Calculated properties

DFT (PBEsol) gives SnHf$_{2}$Ba$_{3}$O$_{9}$ (space group No. 164) a unit cell dimension a of 5.868 Å and a length of lattice vector c of 7.186 Å.
DFT (PBE) gives AlInO$_{3}$ (space group No. 12) a unit cell dimension a of 13.02 Å, a b-axis lattice constant of 3.193 Å, a length of lattice vector c of 5.969 Å, a volumetric mass density of 5.179 g/cm³, a mean distance to the closest neighbouring atom of 1.856 Å and a β (conventional cell) of 101.2 °.
DFT (r2SCAN) predicts that Sr$_{3}$As$_{2}$O$_{8}$ (space group No. 166) has a unit cell dimension a of 5.588 Å and a length of lattice vector c of 20.07 Å.
DFT (PBE) predicts that RhRu$_{3}$ (space group No. 59) has a unit cell dimension a of 2.722 Å, a b-axis lattice constant of 4.303 Å, a length of lattice vector c of 9.434 Å, a volumetric mass density of 12.20 g/cm³, a mean distance to the closest neighbouring atom of 2.663 Å and a shortest interatomic distance d$_{min}$ of 2.660 Å.
DFT (PBEsol) gives vanadium substituting for Ti in CaCl2-type titanium dioxide (biaxial ε$_{∥}$ = -1.2% on (100), doping level 1/8) a unit cell dimension a of 4.539 Å, a b-axis lattice constant of 4.641 Å, a length of lattice vector c of 2.907 Å, a doped-site bond distance d$_{avg}$, averaged over the 6 nearest neighbours of 1.913 Å and a relative change in volume per atom of -0.493 %.
DFT (PBEsol) gives WGeSi (space group No. 107) a unit cell dimension a of 3.255 Å and a length of lattice vector c of 8.009 Å.
DFT (PBEsol) predicts that Cd substituting for Na in rock-salt sodium hydride (1-in-16 replacement) has a unit cell dimension a of 4.785 Å, a doped-site bond distance d$_{avg}$, averaged over the 6 nearest neighbours of 2.297 Å and a relative change in volume per atom of -0.365 %.
DFT (LDA) gives N substituting for O (4-fold site) in A-type gadolinium oxide (5.56% N-doped) a unit cell dimension a of 3.686 Å, a length of lattice vector c of 5.730 Å, a doped-site bond distance d$_{avg}$, averaged over the 4 nearest neighbours of 2.240 Å and a relative change in volume per atom of 0.051 %.
DFT (PBE) gives Ni$_{2}$Fe$_{2}$Mn (space group No. 107) a unit cell dimension a of 2.478 Å and a length of lattice vector c of 17.61 Å.
DFT (PBEsol) gives Al$_{2}$Sc$_{3}$N$_{5}$ (space group No. 12) a unit cell dimension a of 10.15 Å, a b-axis lattice constant of 3.065 Å and a length of lattice vector c of 7.482 Å.
DFT (PBE) predicts that Ni$_{4}$Pd$_{2}$Pt$_{3}$Fe$_{3}$ (space group No. 25) has a unit cell dimension a of 3.759 Å, a b-axis lattice constant of 3.782 Å and a length of lattice vector c of 11.19 Å.
DFT (PBE) predicts that Sr substituting for Ca in cubic perovskite calcium stannate (space group No. 221) (1-in-8 replacement) has a unit cell dimension a of 4.069 Å, a doped-site bond distance d$_{avg}$, averaged over the 12 nearest neighbours of 2.898 Å and a relative change in volume per atom of 0.417 %.
DFT (PBEsol) gives Ga3PAs2 (space group P3m1) a unit cell dimension a of 3.949 Å, a length of lattice vector c of 9.672 Å, a volumetric mass density of 4.957 g/cm³, a mean distance to the closest neighbouring atom of 2.400 Å and a shortest interatomic distance d$_{min}$ of 2.358 Å.
DFT (PBEsol) predicts that Al$_{2}$SiO$_{5}$ (space group No. 63) has a unit cell dimension a of 3.550 Å, a b-axis lattice constant of 9.214 Å, a length of lattice vector c of 9.099 Å, a volumetric mass density of 3.616 g/cm³, a mean distance to the closest neighbouring atom of 1.783 Å and a shortest interatomic distance d$_{min}$ of 1.696 Å. When Al2SiO5 (andalusite, Pnnm) is measured, the density is 3.2 g/cm³ (293 K).
r2SCAN+rVV10 gives Bi substituting for Ge in GeSb2STe3 (space group R3m) (1 in 4) a unit cell dimension a of 4.203 Å, a length of lattice vector c of 40.91 Å, a doped-site bond distance d$_{avg}$, averaged over the 3 nearest neighbours of 2.985 Å and a relative change in volume per atom of 2.255 %.
DFT (PBEsol) gives VNbC (space group No. 156) a unit cell dimension a of 2.999 Å, a length of lattice vector c of 4.718 Å, a volumetric mass density of 7.043 g/cm³, a mean distance to the closest neighbouring atom of 2.076 Å and a shortest interatomic distance d$_{min}$ of 2.031 Å.
DFT (PBEsol) gives Cd substituting for Tl in a sheet of TlGeF$_{3}$ (1-in-4 replacement) a unit cell dimension a of 4.611 Å, a b-axis lattice constant of 5.836 Å, a thickness excluding van der Waals radii of 5.275 Å, a doped-site bond distance d$_{avg}$, averaged over the 8 nearest neighbours of 2.848 Å and a change in the in-plane area per atom of -1.771 %.
DFT (PBE) predicts that B2 AlPt (space group No. 221) has a unit cell dimension a of 3.088 Å, a volumetric mass density of 12.52 g/cm³, a mean distance to the closest neighbouring atom of 2.674 Å and a shortest interatomic distance d$_{min}$ of 2.674 Å. Experimentally, AlPt (P213) has a density of 12.8 g/cm³ (X-ray).
DFT (PBEsol) predicts that Cu substituting for Co in Co$_{2}$Mo (space group No. 227) (1-in-16 replacement) has a unit cell dimension a of 6.536 Å, a doped-site bond distance d$_{avg}$, averaged over the 6 nearest neighbours of 2.331 Å and a relative change in volume per atom of 0.392 %.
DFT (r2SCAN) predicts that Sb substituting for Sn in atokite (SnPd$_{3}$) (1-in-8 replacement) has a unit cell dimension a of 4.008 Å, a doped-site bond distance d$_{avg}$, averaged over the 12 nearest neighbours of 2.833 Å and a relative change in volume per atom of -0.034 %.
DFT (PBE) gives a (100)-cut slab of TiHfSi$_{2}$ (approximately 7 Å thick, indexed in the unit cell of the ordered structure) a unit cell dimension a of 5.143 Å, a b-axis lattice constant of 6.716 Å, a mean distance to the closest neighbouring atom of 2.498 Å and a thickness excluding van der Waals radii of 5.757 Å.
DFT (PBE) predicts that Cd$_{6}$SSe$_{5}$ (space group No. 156) has a unit cell dimension a of 4.356 Å and a length of lattice vector c of 21.33 Å.
PBE+D3(BJ) predicts that In substituting for Sn (next to 3 S and 3 Se) in Sn$_{2}$S$_{2}$SeTe (space group No. 156) (1-in-8 replacement) has a unit cell dimension a of 3.799 Å, a length of lattice vector c of 11.82 Å, a doped-site bond distance d$_{avg}$, averaged over the 6 nearest neighbours of 2.697 Å and a relative change in volume per atom of -1.612 %.
rVV10 gives Mo3CrS4Se4 (space group P3m1) a unit cell dimension a of 3.260 Å and a length of lattice vector c of 25.38 Å.